First-principles data

| formula | case | method | remark | result |
|---|---|---|---|---|
| Ge-site-doped SiGe (F-43m) with 7.3×10²⁰ V atoms per cm³ (3.12% of that sublattice) | chemically ordered alloy, periodic neutral impurities, r2SCAN lattice of the undoped host, spin-orbit coupling neglected | LAK on r2SCAN geometries | not checked against measurements | magnetic moment per dopant atom 2.54 Bohr magnetons; V magnetic moment 2.00 Bohr magnetons; magnetic moment on the atoms neighboring V -0.10 Bohr magnetons |
| a-SiO2 surface at a coverage of 4.1 OH/nm² | band of the bend of OH bonded to Si (mixed with the motion of the slab's own bonds; the higher in wavenumber of 2 such; one mode per cell) at the reacting site before the step O-H* + SiH2I2 → O-SiH2I* + HI, 1.5 nm² supercell | rev-vdW-DF2 | not checked against measurements; one small patch, and a learned potential made the glass; less sure, as it couples to atoms that were held | IR intensity per cell with the field normal to the surface 87 km/mol |
| Ir(C2H4)2Cp adsorbed on Ir(111) precovered with 3.7 NH per nm² | 1.61 nm² surface supercell | optB88-vdW//rev-vdW-DF2 | the same calculation in rev-vdW-DF2 missed its lab check on clean surfaces; the layer has a lower arrangement that the search missed; the search may have missed a lower arrangement of the layer | formation energy (against Ir(C2H4)2Cp(g)) -1.10 eV |
| zinc selenide | Pt in an interstitial position, Δμ_i = 0 for all elements, relative to the elemental phases | rev-vdW-DF2 with HSE06 band edges | a lower state may be missing; not checked against measurements | defect formation energy at mid-gap 2.28 eV; stable charge state q at midgap E_F 0.00 e |